r²SCAN predicts that Co8S9Cl60 (C2, monoclinic) has a theoretical energy band gap of 1.55 eV.